Computed values

| formula | case | functional | remark | result |
|---|---|---|---|---|
| loss of one H atom from adsorbed Mo(CH₂CHCHCH₂)₃ to the Mo(110) surface, leaving Mo(CH₂CHCHCH₂)₂(CH₂CHCHCH)* and H*, at a CH₂CHCHCH₂ precoverage of 1.7 per nm² | 1.75 nm² cell | harmonic transition-state theory on rev-vdW-DF2 | this method missed its lab check on clean surfaces' barriers; any barrier to entering the layer is left out; may be too fast, as any rise to the separated fragments isn't counted | log10 of the reaction probability per collision from the gas (300 °C, if the layer doesn't block it) 0.0 |
| the reaction Ru(acac)2(CO)2* → Ru(CH3C(O)CHC(CH2)O)(acac)(CO)2* + H* on Ru(10-15) precovered with 10.6 B per nm² | 1.69 nm² cell, acac: acetylacetonate | harmonic transition-state theory on RPBE//rev-vdW-DF2 | the search may have missed a lower arrangement of the layer; may be too fast, as any rise to the separated fragments isn't counted | log10 of the reaction probability per collision from the gas (300 °C) -13.2 |
| the reaction AlH3(N(CH3)3)* → AlH3* + N(CH3)3* on Ir(111) precovered with 3.1 acac per nm² | 1.61 nm² cell, acac: acetylacetonate | harmonic transition-state theory on rev-vdW-DF2 | this method missed its lab check on clean surfaces' barriers; the layer has a lower arrangement that the search missed; the barrier may be far too high, as the path may not begin at the reactant's lowest pose; the layer rearranges into a higher form than its reference, and a lower one may exist; the search may have missed a lower arrangement of the layer; any barrier to entering the layer is left out; only an estimate, as no saddle converged; may be too fast, as any rise to the separated fragments isn't counted | log10 of the reaction probability per collision from the gas (300 °C, if the layer doesn't block it) 0.0 |